amorphous In-Zn oxide (In:Zn = 1:3), O atom (bonded to 4 Zn; 3.17 Å from the defect) at an O vacancy holding one H (charge +1; as H on metal; the missing O was bonded to 1 In and 3 Zn; nearest metals Zn at 1.8 Å, In at 2.1 Å, Zn at 2.5 Å, Zn at 2.6 Å and Zn at 2.9 Å) by DFT-r2SCAN (remark: such values missed their lab check; a learned potential made the glass) => ¹⁷O quadrupole coupling constant (C_Q) -2.01 MHz, quadrupolar asymmetry parameter η_Q 0.08
a-Zr2Al2O7, one Ne atom, at one cell's lowest site, centred 2.14 Å from the nearest atom of the undisturbed glass, closest contact Ne to O 2.36 Å, at rest by r²SCAN+rVV10 (remark: a learned potential made the glass) => net atomic charge on Ne (Bader) -0.06 e, largest single-atom displacement of the glass network 0.27 angstrom, glass strain energy 0.21 eV
cubic SrTiO3 (Pm-3m) with a 6.25% Ce fraction on the Sr sublattice (1.0×10²¹ cm⁻³), periodic array of neutral dopants, at the undoped r2SCAN lattice, no spin-orbit coupling by TASK on r²SCAN geometries (remark: not checked against measurements) => calculated band gap E_g of the undoped host 2.707 eV
the reaction Ta(NH2)I5* → TaI5* + NH2* on N-terminated ε-TaN(10-11) by harmonic transition-state theory on RPBE//rev-vdW-DF2 (remark: the path may rise further; only an estimate, as no saddle converged; a reactant or product has no intact minimum) => log10(k_f/s⁻¹) at 200 °C 10.2, log10(k_f/s⁻¹) at 300 °C 10.6, log10(k_f/s⁻¹) at 400 °C 10.8